First-principles data

transition-state theory on optB88-vdW//r²SCAN+rVV10 (no better than guessing on published processes) run on Si(100)-(2×1), with one Cl on each dimer atom versus methylated amorphous SiO2 (a model of SiOCH), with 2.8 Si-CH3 and 1.4 OH per nm², initial uptake of tricarbonyl(2,3-dimethylbutadiene)ruthenium with no inhibitor, precursor supplied at 10 Pa (remark: r2SCAN+rVV10 missed its lab check on sticking probabilities; first steps on ideal surfaces, not a film's selectivity; one patch of a glass that a learned potential made; the slab may have a lower form; this approach missed its lab check on selectivity; uptake on Cl-terminated Si may be too low; uptake on SiOCH may be too low) finished: log10 uptake rate ratio (Cl-terminated Si/SiOCH) at 150 °C = -6.6
a mean-field microkinetic model on rev-vdW-DF2 (worse than guessing on published processes) run on thermal ALD of IrAl on Al/Ir-terminated IrAl(110) from Ir(C2H4)2Cp, then AlH(CH3)2, doses: 10 Pa for 2 s then 100 Pa for 10 s, with 5 s purges (remark: this model missed its lab check; the model has no sink for the precursor's carbon, so any that stays limits growth; no growth of IrAl, with solid C favoured; that may be false, as this functional puts deposition too far uphill; not yet steady) finished: net Al atom uptake per ALD cycle at 100 °C = 0.00 atoms/nm², net Ir atom uptake per ALD cycle at 100 °C = 0.00 atoms/nm²
r²SCAN + spin-orbit coupling + Boltzmann transport with a constant mean free path run on Ca2Pd3Sb4 in I4/mmm, r2SCAN structure (remark: the same calculation in r2SCAN missed its lab check; a component's sign depends on the scattering that is assumed; may not be converged; so anisotropic that a polycrystal's value can lie far from the mean) finished: ordinary Hall effect (OHE) coefficient in a weak a-axis magnetic field at 295 K (negative for electrons) = 2.71 ×10⁻¹⁰ m³/C, ordinary weak-field Hall coefficient at 295 K with the field along the c axis (negative for electron-like carriers) = 0.890 ×10⁻¹⁰ m³/C, 295 K ordinary Hall coeff. (low field, avg. over directions, − for electrons, + for holes) = 2.10 ×10⁻¹⁰ m³/C
optB86b-vdW on r²SCAN geometries run on NiSi in Pnma, dissolved Mo, rich limits set by the pure elements or spontaneous vacancies, ignoring other compounds (remark: not checked against measurements) finished: equilibrium E_a for interstitial diffusion from the ground-state site, Ni-rich = 3.58 eV, equilibrium E_a for interstitial diffusion from the ground-state site, Si-rich = 4.56 eV
rev-vdW-DF2 run on OH-terminated α-cristobalite SiO2(101) with 4.9 single Si-OH groups per nm², band of the skeletal bend at CH bonded to two C and Ru (mixed with the bend of CH bonded to two C and Ru; skeletal bend at Ru bonded to five C and two O; the higher in wavenumber of 2 such; one mode per cell) at the reacting site after the step O-H* + RuCp2 → O-Ru(C5H5)* + CpH, in-plane cell area of 1.6 nm² (remark: not checked against measurements; the product may have lower forms) finished: IR band intensity per simulation cell (electric field along the surface normal) = 1.5 km/mol
ωB97X-D3(BJ) run on gaseous ZrCl(NMe2), name: chloro(dimethylamido)zirconium (remark: a ground state's spin is unsure) finished: zero-point energy correction = 2.256 eV
DD-r²SCAN run on beta-gallium(III) oxide in C2/m, As on the O site, 3-coordinate O site, mean O–Ga bond length 1.91 Å, spin-only moments 0 μB (charge +1) and 1 μB (charge 0), charge +1 in a higher-lying local minimum (remark: a lower electronic state was found; one charge is never the lowest (negative U); one vibration describes it poorly; such values missed their lab check) finished: electron–phonon coupling strength (Huang–Rhys factor) in charge state +1, from the geometry of charge state 0 = 36, accepting-mode phonon energy ħΩ for charge state +1, along the +1/0 configuration coordinate = 47 meV, accepting-mode phonon energy ħΩ for charge state 0, along the +1/0 configuration coordinate = 40 meV
HSE run on IGZO in P2/m, Pt on the Ga site, Ga and Zn ordered in rows, charge +2, spin 1/2, about C1 symmetry, nucleus: Zn with 4 O at 1.94 to 2.10 Å, 3.51 Å from the atom with the most spin (remark: the isotropic part lacks core polarization) finished: ⁶⁷Zn A-tensor principal value closest to zero = 0.70 MHz, ⁶⁷Zn principal hyperfine coupling constant (intermediate in magnitude) = -3.80 MHz, ⁶⁷Zn HFC tensor eigenvalue of greatest magnitude = -4.46 MHz
ωB97X-D3(BJ) run on gaseous MnCl3⁺, sextet, rearranged, cation of: manganese trichloride finished: net Hirshfeld charge on the Mn atom = 0.65 e, lowest Hirshfeld (stockholder) charge at any one chlorine centre = -0.14 e, maximum Hirshfeld partial charge among the Cl atoms = 0.24 e, Hirshfeld spin population on the Mn atom = 4.71, minimum Hirshfeld spin population on any Cl atom = 0.05, highest Hirshfeld-partitioned spin population at a single Cl center = 0.19
rev-vdW-DF2 with HSE06 band edges run on 3R-MoS2 in R3m, interstitial Ta, with the pure elements as reservoirs (remark: a lower state may be missing; not checked against measurements) finished: midgap formation energy = 2.77 eV, favoured charge state with the Fermi energy at the middle of the band gap = 1 e
CCSD(T) with measured sublimation enthalpies and rev-vdW-DF2's formation energy of the solid run on reaction RuCp2(g) + 1/3 Si3H8(g) → RuSi(s) + 2 CpH(g) + 1/3 H2(g) finished: enthalpy of reaction at 298 K = -1.08 eV
r²SCAN with semicore states run on amorphous In-Ga-Zn-O (In:Ga:Zn = 1:1:4), Ga atom (bonded to 4 O at 1.82 to 1.93 Å), sample 3, generated by quenching, no defect introduced (remark: such values missed their lab check; a learned potential made the glass) finished: ⁷¹Ga quadrupole coupling constant (C_Q) = 14.3 MHz